Simulation summary

According to transition-state theory on HSE06-D3(BJ)//r²SCAN+rVV10, the reaction SiH2I2(g) → SiH2I* + I* (dissociative adsorption) at two neighbouring rebonded atoms at a step's foot (bare Si and bare Si) on otherwise H-covered Si(001)-2×1 with rebonded SB steps (4.73 nm² cell) (remark: r2SCAN+rVV10 missed its lab check on barriers) has a log₁₀ of the rate of crossing the barrier from the gas, per free site, in s⁻¹, at p = 1 Torr and T = 1000 °C of 3.9, a log₁₀ of the first-order rate constant for reaction from the adsorbed state, in s⁻¹, at 400 °C of 12.0, a log₁₀ of the first-order rate constant for reaction from the adsorbed state, in s⁻¹, at 600 °C of 12.1, a log₁₀ of the first-order rate constant for reaction from the adsorbed state, in s⁻¹, at 800 °C of 12.2 and a log₁₀ of the first-order rate constant for reaction from the adsorbed state, in s⁻¹, at 1000 °C of 12.2. According to LAK on r²SCAN geometries, an O atom (neighbours Zn at 1.89 Å (which has 3 O), Zn at 1.95 Å (4 O), Zn at 1.96 Å (4 O), Zn at 2.06 Å (4 O); 2.47 Å from the defect) at interstitial H (charge 0; as H on metal; nearest metals Zn at 1.8 Å, Zn at 1.9 Å, Zn at 2.2 Å, Zn at 2.6 Å and Zn at 2.8 Å) in a-Ga-Zn-O (cation ratio Ga:Zn = 1:1) (remark: a learned potential made the glass; the structure isn't a minimum in HSE06; this form is never the stable one in HSE06) has a local s spin magnetization inside the PAW sphere of 0.003 electrons and a p-orbital spin population in the atom's PAW sphere of 0.122 electrons. At the PBEsol (partly with r²SCAN force constants) + T-matrix and Boltzmann transport level, H<sub>i</sub> in germanium-I (defects of charge -1 at 1×10²⁰ cm⁻³, 300 K, single-mode relaxation time approximation, no scattering by free electrons or holes) (remark: the same calculation in r2SCAN missed its lab check on dopants that give free carriers; from a small supercell, whose images affect the defect strongly; the host's gap nearly or wholly closes in this functional; sensitive to a small gap between the defect's levels) shows a phonon frequency f_50 at 50% of the accumulated κ<sub>ph</sub> of 1.0 THz and a phonon MFP at 50% thermal conductivity accumulation of 720 nm. According to HSE06 (partly with r²SCAN force constants) + T-matrix and Boltzmann transport, Fe<sub>Si</sub> in beta-silicon nitride (defect density 1e20 cm-3, -2 charge state, 4 unpaired spins, electron-phonon scattering not included) (remark: the same calculation in r2SCAN missed its lab check on dopants that give free carriers; the defect's scattering is probably a little low; leaves out scattering by the defect's spin or reorientation; may not be converged in the phonon mesh; this method makes the pure crystal's conductivity far too high) has a phonon thermal conductivity normal to the c-axis at 300 K of 57.5 W/mK and a lattice thermal conductivity along the c axis at 300 K of 99.4 W/mK. At the HSE06 hybrid DFT level, an adatom of Mg on free-standing monolayer h-BN shows a charge state with the lowest formation energy at midgap E<sub>F</sub> of 0.00 e, a maximum stable defect charge q<sub>max</sub> of 1 e and a lowest thermodynamically stable charge state of 0.00 e. At the PBEsol on rescaled r²SCAN geometries level, a free-standing 1.35 nm thick (11-20) film of Ru [P63/mmc] (10 atomic layers) (remark: not checked against measurements) shows a formation energy per atom relative to the parent bulk crystal at 0 K of 0.479 eV atom⁻¹ and an energy relative to bulk, normalised to the nominal surface area (T = 0 K) of 3.88 J/m2. At the harmonic transition-state theory on rev-vdW-DF2 level, the surface reaction RhCl(PF3)2(ads) + Al(CH3)2(ads) → Al(CH3)2Cl(ads) + Rh(PF3)2(ads) on Al/Rh-terminated RhAl(110) (remark: this method missed its lab check on barriers; only an estimate, as no saddle converged) shows a log10 of the backward rate constant in site⁻¹ s⁻¹ at 300 °C and unit coverages of 5.7. At the r²SCAN on r²SCAN+rVV10 geometries level, a surface Ru atom (bonded to 6 Al and 4 Ru, and to Cl of the adsorbate; 0.2 Å above the adsorbate-free surface's top heavy atom; one of 4 alike) beside intact adsorbed WCl5 on clean RuAl(110) (surface coverage 1.00 nm⁻²) (remark: at best metastable, as a reacted form is lower; may include a change of magnetic state) shows a Bader atomic charge q(Ru) in the core-hole final state, hole charge counted of -1.29 e and a μ<sub>spin</sub>(Ru) with the core hole of -0.02 Bohr magnetons. According to r2SCAN meta-GGA, H interstitial near the amorphous Al<sub>2</sub>O<sub>3</sub>/amorphous In<sub>3</sub>GaZn<sub>2</sub>O<sub>8</sub> interface (2.5 Å into the amorphous In3GaZn2O8 from interface 1, bonded to 1 O at charge +1, bonded to 1 O at charge -1, Fermi level at the VBM of amorphous In3GaZn2O8, against H2 molecules) (remark: one site in one model; not checked against measurements) has a ΔH<sub>f</sub> (q = +1) of -2.30 eV. According to ωB97M-V/C-PCM//B3LYP-D4 with no outer waters and a literature proton hydration energy, the aqueous half-reaction [TiCl(H2O)5]³⁺ + e⁻ ⇌ [TiCl(H2O)5]²⁺ (remark: the same calculation in ωB97M-V/SMD missed its lab check) has a standard half-cell reduction potential versus SHE of 2.69 V. According to r²SCAN+rVV10 with HSE06 band edges, La on W's site in 2H-WSe2 [P63/mmc] (remark: the carriers may be the host's own; not converged with the cell's size; unreliable, as a larger cell changes the relaxation energy greatly; this method missed its lab check on levels) has an avg. phonon energy (e⁻ capture at q = 0) of 18 meV. According to detailed balance with unit sticking on rev-vdW-DF2, MoO2F adsorbed on Mo(321) (remark: this method missed its lab check on binding energies) has a log10 of the rate constant for desorption in s⁻¹ at 200 °C of -46.6, a log10 of the rate constant for desorption in s⁻¹ at 300 °C of -35.3 and a log10 of the rate constant for desorption in s⁻¹ at 400 °C of -27.3.